DFT results

r²SCAN+rVV10 gives tetragonal KBe4P3 [P4/mmm, tetragonal] a bulk modulus of 58 GPa.
HSE06 predicts that orthorhombic BaAuI [Pnma, orthorhombic] has a computed band gap of 1.56 eV.
PBEsol, harmonic predicts that tetragonal Na2Li2BaTe3 [P4mm, tetragonal] (element: Ba) has a lowest optical phonon at Γ (negative if imaginary) by PBEsol of 37 cm⁻¹, a highest phonon at Γ without the LO shift by PBEsol of 343 cm⁻¹, a lowest phonon among the waves that double the cell (negative if imaginary) by PBEsol of 14 cm⁻¹, a most imaginary phonon (negative, or 0 if there is none) by PBEsol of 0 cm⁻¹, a top of the phonon spectrum by PBEsol of 373 cm⁻¹ and a mean phonon frequency by PBEsol of 148 cm⁻¹.
HSE06 gives trigonal RbTlF4 [P-3m1, trigonal] a computed least direct gap of 5.20 eV, a density of 5.98 g/cm³ and an energy above competing phases of 52 meV/atom. Measurements on RbTlF4 (Pca21) find a density of 5.77 g/cm³ (measured density).